Calculated properties

Crystal  Symmetry  Case  Functional  Remark  Formation enthalpy [eV]
Sn2GeSiO8  Pm  neutral O vacancy (V_{O}) (site 2 of 8), 48-atom cell, from the pure elements  PBEsol  -  4.70
ordered Sc2Se1.5Te1.5  -  neutral Se-on-Te antisite (Se_{Te}) (3-fold site) in a sheet, 20-atom cell, from the pure elements  MACE-MPA-0 (machine-learned potential)  -  -0.70
GaAl2As3 (gallium aluminum arsenide)  C2/m  neutral As-on-Ga antisite (As_{Ga}), 30-atom cell, from the pure elements  PET-MAD-S 1.6 (machine-learned potential)  -  0.46
zinc-blende ZnO  -  neutral Zn vacancy (V_{Zn}), 32-atom cell, Zn-rich  r2SCAN+D4  -  6.17
CdZn5O6  P3m1  neutral Zn interstitial, 36-atom cell, from the pure elements  PBE  -  1.39
KAuF4 (potassium gold fluoride)  I4/mcm  neutral Au-on-K antisite (Au_{K}), 24-atom cell, from the pure elements  SevenNet-l3i5 (machine-learned potential)  -  5.92
ordered Ge0.5Si2.5N4  Pm  neutral native Si interstitial (Si_{i}), 28-atom cell, from the pure elements  optB88-vdW  doubtful: it includes the strain energy of another functional's geometry  2.66
monoclinic WO3  P21/c  neutral O vacancy (site 3 of 6), 32-atom cell, O-rich  r²SCAN  doubtful: it includes the strain energy of another functional's geometry  4.85
SnGe4STe4  Cm  neutral Te vacancy (site 4 of 4), 30-atom cell, from the pure elements  PBE  -  2.23
Ge3C  P6_3mc  neutral Ge vacancy (V_{Ge}) (next to 1 C), 32-atom cell, Ge-rich  PBEsol  -  0.12
WSeS  C2/m  neutral native Se interstitial (Se_{i}), 24-atom cell, from the pure elements  LDA  doubtful: it includes the strain energy of another functional's geometry  2.96
Pb4Ti2Sb2O13  Imm2  neutral Sb vacancy (V_{Sb}), 42-atom cell, from the pure elements  PBE  doubtful  10.18
A15 Nb3Ir  -  neutral Nb vacancy (V_{Nb}), 32-atom cell, Ir-rich  PBEsol  -  2.69
SrSiO3  Pm-3m  neutral Sr vacancy (V_{Sr}), 40-atom cell, from the pure elements  MACE-MPA-0 (machine-learned potential)  -  7.89
CrN  I4/mmm  neutral Cr vacancy, 32-atom cell, Cr-rich  SevenNet-l3i5 (machine-learned potential)  -  0.12
HfZrTiN3 (hafnium zirconium titanium nitride)  P3m1  neutral N vacancy (V_{N}) (next to 3 Hf and 3 Zr), 24-atom cell, from the pure elements  optB88-vdW  doubtful: it includes the strain energy of another functional's geometry  3.92